DFT results

formula; system; theory; remark; result
MoO2(C2H5)I + H → MoO2I + C2H6 reaction with all species adsorbed on Mo(110); -; RPBE//rev-vdW-DF2; only an estimate, as no saddle converged; activation barrier from the separately adsorbed reactants 0.13 eV
reaction of adsorbed SiCH3 with adsorbed H to form adsorbed CH4 and adsorbed Si on Si-terminated IrSi(011) (indexed with b < a < c); -; RPBE//rev-vdW-DF2; -; activation barrier from the separately adsorbed reactants 1.95 eV
cyclo[C(CHCH)CCHCHCH]_ad + O_ad → cyclo[C(CHC)CCHCHCH]_ad + OH_ad on the (211) surface of Rh; -; r2SCAN+rVV10//rev-vdW-DF2; "the same calculation in rev-vdW-DF2 missed its lab check; the slab's lower magnetic state isn't used"; activation barrier from the separately adsorbed reactants 1.00 eV
surface reaction Al(C2H5)2(ads) + CuCl(ads) → Al(C2H5)2Cl(ads) + Cu(ads) on Al-terminated θ-CuAl2(001); -; rev-vdW-DF2; this method missed its lab check; activation barrier from the separately adsorbed reactants 0.43 eV
the reaction TiI4* + SiH3* → TiI3* + SiH3I* on Si/Ti-terminated C54-TiSi2(131) (axes a < b < c); -; rev-vdW-DF2; "this method missed its lab check; the saddle has no imaginary mode on a rigid slab"; activation barrier from the separately adsorbed reactants 1.29 eV
ALD surface step NH3* + F* → NH2* + HF* on Ir(111) with 13.6 nm⁻² of preadsorbed F; 1.03 nm² cell; rev-vdW-DF2; "this method missed its lab check on clean surfaces' barriers; only an estimate, as no saddle converged"; "activation barrier from the separately adsorbed reactants 1.23 eV; energy of the transition state less that on the clean surface, both relative to the gas -1.30 eV"
reaction TaCl5* + AlI3* → AlClI3* + TaCl4* on the Al-terminated Al3Ta(110) surface; -; RPBE//rev-vdW-DF2; "the path may rise further; a much lower path may exist; only an estimate, as no saddle converged; further bonds break past the saddle"; activation barrier from the separately adsorbed reactants 1.47 eV
reaction Ru(Me-amd)* + O* → Ru* + CH3NC(CH3)(O)NCH3* on Ru(0001); Me-amd: N,N'-dimethylacetamidinate; r2SCAN+rVV10//rev-vdW-DF2; "the same calculation in rev-vdW-DF2 missed its lab check; the saddle is only one stage's, and another may be higher; DFT didn't follow the whole path"; activation barrier from the separately adsorbed reactants 2.61 eV
Al(N(CH3)2)3* + ScCl3* → Al(N(CH3)2)3Cl* + ScCl2* on the Al/Sc-terminated Al3Sc(111) surface; -; r2SCAN+rVV10//rev-vdW-DF2; the same calculation in rev-vdW-DF2 missed its lab check; activation barrier from the separately adsorbed reactants 1.30 eV
elementary step Al(CH3)3Br* + TiBr3* → Al(CH3)2Br* + Ti(CH3)Br3* on the Al-terminated (110) surface of γ-TiAl; -; r2SCAN+rVV10//rev-vdW-DF2; "the same calculation in rev-vdW-DF2 missed its lab check; the energy of spin polarization is rev-vdW-DF2's; the barrier may be too low, as DFT didn't follow the whole path; only an estimate, as no saddle converged; the slab's lower magnetic state isn't used"; activation barrier from the separately adsorbed reactants 0.04 eV
WOCl4 + H → WOCl3 + HCl reaction with all species adsorbed on W(110); -; RPBE//rev-vdW-DF2; "the barrier may be far too high, as the path may not begin at the reactant's lowest pose; only an estimate, as no saddle converged"; activation barrier from the separately adsorbed reactants 2.01 eV
elementary step TiF4(ads) + H(ads) → TiF3(ads) + HF(ads) on the Al-terminated (110) surface of Al3Ti; -; r2SCAN+rVV10//rev-vdW-DF2; "the same calculation in rev-vdW-DF2 missed its lab check; may include the slab's own magnetism; the saddle is only one stage's, and another may be higher; DFT didn't follow the whole path"; activation barrier from the separately adsorbed reactants 2.38 eV
elementary step Si3H8(ads) + F(ads) → SiH3SiH2SiH2(ads) + HF(ads) on tetragonal MoSi2(112) with Si termination; -; optB88-vdW//rev-vdW-DF2; the same calculation in rev-vdW-DF2 missed its lab check; activation barrier from the separately adsorbed reactants 2.05 eV
CH3N(CH2)CH2CH(CH3)O + O → CH3N(CH)CH2CH(CH3)O + OH reaction with all species adsorbed on Ni(111); -; r2SCAN+rVV10//rev-vdW-DF2; the same calculation in rev-vdW-DF2 missed its lab check; activation barrier from the separately adsorbed reactants 1.07 eV
Si3H8(ad) + F(ad) → SiH3SiH2SiH2(ad) + HF(ad) on RhSi(011) (MnP prototype, Si termination, b < a < c); -; rev-vdW-DF2; "this method missed its lab check; only an estimate, as no saddle converged"; activation barrier from the separately adsorbed reactants 1.42 eV
*MoONCl + *H → *MoON + *HCl over Mo/N-terminated β-phase Mo2N(001); -; optB88-vdW//rev-vdW-DF2; "the same calculation in rev-vdW-DF2 missed its lab check; only an estimate, as no saddle converged"; activation barrier from the separately adsorbed reactants 2.54 eV
RhF6* + H* → RhF5* + HF* on RhAl(110) (Al/Rh termination); -; RPBE//rev-vdW-DF2; "the surface itself rearranges; only an estimate, as no saddle converged; the top lies below the separated reactants or products"; activation barrier from the separately adsorbed reactants -0.43 eV
Langmuir–Hinshelwood step HI* + O* → OH* + I* on Si-terminated Mo3Si(110); -; optB88-vdW//rev-vdW-DF2; "the same calculation in rev-vdW-DF2 missed its lab check; the top lies below the separated reactants or products"; activation barrier from the separately adsorbed reactants -0.02 eV
the reaction CCHCHO* + O* → CCHCO* + OH* on Co(0001); -; rev-vdW-DF2; this method missed its lab check; activation barrier from the separately adsorbed reactants 1.35 eV
reaction Ti(N(CH3)2)N* + H* → TiN* + HN(CH3)2* on N/Ti-terminated TiN(100); -; RPBE//rev-vdW-DF2; "the saddle is only one stage's, and another may be higher; DFT didn't follow the whole path"; activation barrier from the separately adsorbed reactants 0.98 eV